Simulation summary

gas-phase dissociative electron attachment e⁻ + AlMe(NMe3) → Al(NMe3) + CH3⁻ / CCSD(T)//ωB97X-D3(BJ) (remark: not checked against measurements) / thermochemical threshold energy at 0 K 2.92 eV
zinc-blende BP (space group F-43m), In on B's site, neutral, 1e20 defects/cm³ / PBEsol (partly with r2SCAN force constants) + T-matrix and Boltzmann transport (remark: the same calculation in r2SCAN missed its lab check; from a small supercell, whose images affect the defect strongly) / mean phonon-defect scattering rate from the force-constant change alone (1.5 THz) 0.059 ns⁻¹ / mean phonon-defect scattering rate from the force-constant change alone (2 THz) 0.19 ns⁻¹ / mean phonon-defect scattering rate from the force-constant change alone (3 THz) 1.1 ns⁻¹ / mean phonon-defect scattering rate from the force-constant change alone (4 THz) 4.4 ns⁻¹ / mean phonon-defect scattering rate from the force-constant change alone (6 THz) 160 ns⁻¹ / mean phonon-defect scattering rate from the force-constant change alone (8 THz) 120 ns⁻¹
Pt2Si3 (space group P63/mmc), r2SCAN structure / r2SCAN + Boltzmann transport with a constant relaxation time (remark: this method missed its lab check on Hall coefficients for a constant mean free path) / ordinary weak-field Hall coefficient at 295 K (negative if electron-like) (field along a) 3.72 ×10⁻¹⁰ m³/C / ordinary weak-field Hall coefficient at 295 K (negative if electron-like) (field along c) 1.40 ×10⁻¹⁰ m³/C / ordinary weak-field Hall coefficient at 295 K (negative if electron-like) (averaged over directions) 2.94 ×10⁻¹⁰ m³/C
electron-induced heterolytic cleavage GeHF3 → GeF3⁺ + H⁻ in the gas phase / r2SCAN-D4//ωB97X-D3(BJ) (remark: not checked against measurements) / thermochemical threshold energy at 0 K 12.98 eV